Calculated properties

## m-Hf0.5Zr0.5O2 (001) slab in vacuum (P21/c, 6 cation layers), planes alternating Hf and Zr, 2×1 in-plane supercell, unpassivated, 2 Nd substituting Hf plus 1 O vacancy per 53 Å² surface cell, dopants in the top cation layer at the lower-vacuum-level face of the undoped film
LDA on r2SCAN+rVV10 geometries results
remark: the same calculation in r2SCAN+rVV10 missed its lab check; includes a lasting rearrangement of the host
Nd dopant segregation energy from the center of the film (negative favors segregation): -0.999 eV per Nd

## substrate-free ZrO2 film with a thickness of 6 cation layers, cut parallel to the (100) plane of the polar Pca21 crystal, polar axis along c, 1×2 supercell, clean surfaces, 2 Nd substituting for Zr in the second cation layer, 1 O vacancy, both per 51 Å² supercell
r2SCAN on r2SCAN+rVV10 geometries results
remark: the same calculation in r2SCAN+rVV10 missed its lab check; the doped film is only metastable with the dopants in the middle
Nd dopant segregation energy from the center of the film (negative favors segregation): -0.049 eV per Nd

## unsupported (110) slab of rutile TiO2 (space group P42/mnm) containing 6 cation layers, bare 2×1 supercell of 38 Å² with 2 Nd substituting for Ti and 1 O vacancy, dopants in cation layer 2 from the surface
LDA on r2SCAN+rVV10 geometries results
remark: the same calculation in r2SCAN+rVV10 missed its lab check
Nd dopant segregation energy from the center of the film (negative favors segregation): -0.150 eV per Nd